DFT results

1. Mn2Co3Si (P63/mmc, No. 194): r2SCAN meta-GGA magnetic moment per atom 2.07 μB per atom
2. HoMgNi (P-62m), (0001) surface, no spin: r2SCAN meta-GGA surface energy 1.18 J m-2
3. ErCuGe (P63mc, No. 186): r2SCAN meta-GGA (remark: 4f moments left out) magnetic moment per atom 0.00 μB per atom
4. Ca6MoO8 (Fm-3m, No. 225): r2SCAN meta-GGA enthalpy of formation -3.00 eV/atom
5. La3B2N4 (Immm, No. 71): r2SCAN, with faces that a learned potential relaxed and DFT didn't E_f (5 nm NP, from slabs relaxed by MLIP, not DFT) -1.347 eV/atom
6. TaPd2(001) (Immm, No. 71), slab: large: learned potential, on a structure that it relaxed and DFT didn't ΔE_O* (MLFF energy and relaxation, not DFT-relaxed) -0.89 eV
7. ZnIn3AsSe4 (P1, No. 1): DD-r2SCANH with spin-orbit coupling energy by which the lowest direct gap exceeds the band gap with the DD-r2SCANH functional 0.00 eV
8. ZrSbH(001) (P4/nmm, No. 129): r2SCAN meta-GGA work function φ 4.55 eV